{"compound": "La2InSbTe6", "space_group": "Cm, No. 8", "method": "MACE-MPA-0+D3(BJ) (machine-learned potential)", "remark": "without LO-TO splitting", "maximum zone-center phonon frequency (no LO-TO splitting) [cm-1]": 161}
{"compound": "ScZrSi2Sb2", "space_group": "P4mm, No. 99", "method": "DFT-PBEsol", "remark": "without LO-TO splitting", "maximum zone-center phonon frequency (no LO-TO splitting) [cm-1]": 310}
{"compound": "InAl4P4As", "space_group": "R3m, No. 160", "system": "+2% uniaxial strain along [1-100], other dimensions held", "method": "DFT (r2SCAN)", "remark": "without LO-TO splitting", "maximum zone-center phonon frequency (no LO-TO splitting) [cm-1]": 464}
{"compound": "Sc2NiAg", "space_group": "P4/mmm, No. 123", "method": "PET-OMat-S (machine-learned potential)", "remark": "without LO-TO splitting", "maximum zone-center phonon frequency (no LO-TO splitting) [cm-1]": 236}
{"compound": "MgSe", "space_group": "R3m, No. 160", "system": "+1.6% uniaxial strain along [1-100], other dimensions held", "method": "DFT-PBEsol", "remark": "without LO-TO splitting", "maximum zone-center phonon frequency (no LO-TO splitting) [cm-1]": 301}
{"compound": "In5As4Sb", "space_group": "R3m, No. 160", "system": "+1.5% uniaxial strain along [11-20], other dimensions held", "method": "PET-MAD-S 1.6 (machine-learned potential)", "remark": "without LO-TO splitting", "maximum zone-center phonon frequency (no LO-TO splitting) [cm-1]": 221}
{"compound": "HfZr2S3Se3", "space_group": "P3m1, No. 156", "method": "rVV10", "remark": "without LO-TO splitting", "maximum zone-center phonon frequency (no LO-TO splitting) [cm-1]": 311}
{"compound": "MgIn2SnN4", "space_group": "I-42m, No. 121", "method": "DFT-PBEsol", "remark": "without LO-TO splitting", "maximum zone-center phonon frequency (no LO-TO splitting) [cm-1]": 612}